Formula	System	Method	Remark	Result
a free-standing (001) film of 8 cation layers cut from tetragonal (P42/nmc) HfO2	indexed on a 3.6 × 3.6 × 5.2 Å cell, with 2 H2O taken up on each face per 25 Å² cell	HSE06 on r2SCAN+rVV10 geometries	not checked against measurements; it may have no barrier to the lower form; sensitive to the arrangement of H; only metastable; the k-mesh can miss a band edge	IP (average of both sides) 7.25 eV; depth of the conduction band minimum below the vacuum level, averaged over both faces 1.28 eV; computed VBM–CBM gap (counting any surface states) 6.0 eV
free-standing (101) slab of tetragonal (P42/nmc) Hf$_{0.5}$Zr$_{0.5}$O$_{2}$ with 5 cation layers	indices in the a, b, c = 3.6, 3.6, 5.2 Å setting, Hf/Zr alternating plane by plane, after adsorption of 3 NH$_{3}$ per side per 45 Å² cell	one-shot HSE06 on r2SCAN+rVV10 orbitals and geometries	this method missed its lab check; it may have no barrier to the lower form; some molecules are loosely bound and turn easily; sensitive to the arrangement of H; only metastable; the k-mesh can miss a band edge	ionization energy (IE) from the bulk VBM to the higher of the two faces' vacuum levels 6.70 eV; bulk-referenced ionization potential on the side with the lower vacuum level 6.34 eV
unsupported 12-cation-layer ZrO$_{2}$ (011) slab cleaved from the monoclinic P21/c phase	no adsorbates	one-shot HSE06 on r2SCAN+rVV10 orbitals and geometries	this method missed its lab check; the k-mesh can miss a band edge	mean bulk-based ionization potential (IP) of the top and bottom surfaces 7.01 eV